Simulation summary

Fe2CoNi (space group Imm2), (100) surface, 6.2 Å film by DFT (LDA) -> calculated band-gap energy 0.0 eV
baddeleyite-type TaNO, (001) surface plane, 10.1 Å thick film by HSEsol -> calculated band-gap energy 2.8 eV [experiment: bulk TaNO (P21/c): band gap 2.5 eV (approximate value)]
Sn2S3Se (space group P-1), neutral native Se interstitial (Se_i), 24-atom supercell, referenced to the pure elements by SCAN (remark: doubtful: it includes the strain energy of another functional's geometry) -> E_form 2.3 eV
Sn2ZrPtS4Se4, neutral Sn vacancy in a sheet, 36-atom cell by DFT-r2SCAN -> ionisation energy 6.0 eV
NaGeI3 (space group P21/m) by PBE+D3(BJ) -> volume 36 Å^3/atom
WSiGe (space group Pmmn), Zr substituting for W (next to 4 Ge and 6 Si), 25% Zr by DFT (LDA) -> near-Fermi-level density of states (DOS, window half-width ≈ 0.4 eV) 0.260 states/eV per atom
Ni3Sn4 intermetallic (space group C2/m), (001) surface plane, 10.0 Å thick film by PET-OMat-S (machine-learned potential) -> surface energy γ 0.8 J/m²
In2SeS (space group P-3m1), sheet, 2 ML by DFT (LDA) -> electron affinity χ 4.9 eV
GeSiO4 (space group C2) by DFT-PBEsol -> avg. distance from Ge to its 4 NNs 1.750 Å
Mg5Hg3 intermetallic (space group P63/mcm), neutral Hg monovacancy (V_Hg), supercell of 32 atoms by DFT-r2SCAN -> near-Fermi-level density of states (DOS, window half-width ≈ 0.4 eV) 0.300 states/eV per atom
TiWO5 (space group Pmn21) by DFT-PBEsol -> volume 13 Å^3/atom
Mg2PtSi (space group P63/mmc), (10-10) surface, 7.4 Å film by DFT-PBE (remark: doubtful) -> near-Fermi-level density of states (DOS, window half-width ≈ 0.2 eV) 0.437 states/eV per atom